CsCrAs2O7 (P21/c) was studied in r2SCAN+U, where its computed energy gap equals 2.9 eV.
Within r2SCAN meta-GGA, cubic La$_{4}$Pd$_{12}$In (Im$\bar{3}$m) is found to have an interband contribution to ε$_{2}$ at 3 eV of 17 and an interband contribution to ε$_{2}$ at 5 eV of 9.3.
AuZn2 (Cmcm) was studied in r2SCAN meta-GGA, where its perceptual lightness L* equals 83, its CIELAB a* equals 5, its b* (CIELAB color) equals -2 and its chroma in the CIE L*a*b* colour space equals 6.
Within r2SCAN meta-GGA, tetragonal Na$_{5}$Sr$_{3}$ (P4/mmm) is found to have a smallest sodium–sodium separation d$_{min}$ of 3.63 angstrom, a shortest Na–Sr bond length of 3.99 angstrom and a smallest strontium–strontium separation d$_{min}$ of 4.29 angstrom.
Within r2SCAN meta-GGA, rhombohedral CoPt$_{2}$Cu (R$\bar{3}$m) is found to have an elastic shear modulus of 87.6 GPa, a Young's modulus E of 232 GPa, a Poisson's ratio (μ) of 0.32, a mass density of 15.7 g cm⁻³, a bulk modulus (K) of 220 GPa and an elastic anisotropy index Aᵁ of 0.98.
tetragonal Fe$_{3}$Co$_{4}$Rh (P4/mmm) was studied in r2SCAN meta-GGA, where its logarithmic volume derivative of the magnetic moment equals 0.47 and its bulk modulus (K) equals 200 GPa.
orthorhombic La$_{2}$Zn$_{5}$Ge (Cmcm) was studied in r2SCAN meta-GGA, where its 4s orbital population per Ge atom (occupied states) equals 1.5, its centroid of the occupied Ge 4s PDOS (E$_{F}$ = 0) equals -8.38 eV, its 4p orbital population per Ge atom (occupied states) equals 3.5 and its centroid of the occupied Ge 4p PDOS (E$_{F}$ = 0) equals -2.13 eV.
tetragonal Gd2TiMoO8 (I-4) was studied in r2SCAN meta-GGA, where its shortest Mo–O bond length equals 1.78 angstrom, its shortest Ti–O bond length equals 1.85 angstrom and its shortest Gd–O bond length equals 2.37 angstrom.